{"compound": "α-Al2O3", "system": "substitutional Rh on the Al site (RhAl), charge -1, spin 1/2, about C1 symmetry, nucleus: Rh with 6 O at 2.03 to 2.21 Å, part of the defect and with the most spin", "method": "HSE", "remark": "transition-metal guests' couplings missed their lab check; the orbital term is left out, and may be large", "principal component of the ¹⁰³Rh A tensor smallest in absolute value [MHz]": -3.45, "principal component of the ¹⁰³Rh A tensor intermediate in absolute value [MHz]": 76.6, "largest-magnitude principal value of the ¹⁰³Rh hyperfine tensor [MHz]": 79.5, "core-polarisation contribution to the isotropic ¹⁰³Rh hyperfine constant [MHz]": 16.1}
{"compound": "rutile O2Ti", "space_group": "No. 136", "system": "substitutional Rh on the Ti site (RhTi), charge 0, spin 1/2, about C2h symmetry, nucleus: Rh with 6 O at 1.95 to 2.00 Å, part of the defect and with the most spin", "method": "HSE", "remark": "transition-metal guests' couplings missed their lab check; the orbital term is left out, and may be large", "principal component of the ¹⁰³Rh A tensor smallest in absolute value [MHz]": 16.2, "principal component of the ¹⁰³Rh A tensor intermediate in absolute value [MHz]": 17.6, "largest-magnitude principal value of the ¹⁰³Rh hyperfine tensor [MHz]": 83.6, "core-polarisation contribution to the isotropic ¹⁰³Rh hyperfine constant [MHz]": 13.9}